{"formula": "LaTl7", "sg": "Fm-3m, no. 225", "xc": "r2SCAN meta-GGA", "magnetic moment [μB/atom]": 0.00}
{"formula": "Bi4Nb10WTcO36", "sg": "P-1, no. 2", "xc": "r2SCANh", "remark": "the magnetic order is undecided", "magnetic moment [μB/atom]": 0.06}